Mo/o-Hf0.5Zr0.5O2/Mo stack in short circuit ((001)-oriented Pca2_1 film, (110)-oriented metal), 8 cation planes thick, ordered alloy, bcc Mo strained to fit the film, abrupt single-domain model, polarization counted from cubic fluorite, with 1/2 O removed and 1/2 F added for each outermost cation at its top interface, polarized away from the top interface by LDA on r2SCAN+rVV10 geometries (remark: not checked against measurements) → top-interface n-type SBH change from its stoichiometric value -0.07 eV
P4mm BaTiO3(001) ferroelectric capacitor with SrO-terminated SrRuO3(001) top and bottom electrodes in short circuit, 17 cation planes thick, ending in TiO2, cubic perovskite SrRuO3 strained to fit the film, abrupt single-domain model, with Hf in place of all the outermost cations at its top interface, polarized away from the top interface by TASK on r2SCAN+rVV10 geometries (remark: not checked against measurements) → top-interface n-type SBH change from its stoichiometric value -0.06 eV
P4mm PbTiO3(001) ferroelectric capacitor with SrO-terminated SrRuO3(001) top and bottom electrodes in short circuit, 17 cation planes thick, ending in TiO2, cubic perovskite SrRuO3 strained to fit the film, abrupt single-domain model, with Hf in place of all the outermost cations at its top interface, polarized away from the top interface by PBEsol on r2SCAN+rVV10 geometries (remark: not checked against measurements; sensitive to spin; carriers spilled into the film in r2SCAN+rVV10, so barriers and fields reflect a pinned band edge, not the interface; sensitive to spin in the reference capacitor; carriers spilled into the film in r2SCAN+rVV10, so barriers and fields reflect a pinned band edge, not the interface in the reference capacitor) → top-interface n-type SBH change from its stoichiometric value -0.37 eV
tetragonal PbTiO3(001) thin film (space group P4mm) with platinum (001) top and bottom electrodes shorted together, 17 cation planes thick, ending in PbO, fcc Pt strained to fit the film, abrupt single-domain model, with Sr in place of all the outermost cations at its top interface, polarized away from the top interface by RPBE on r2SCAN+rVV10 geometries (remark: not checked against measurements) → top-interface n-type SBH change from its stoichiometric value 0.24 eV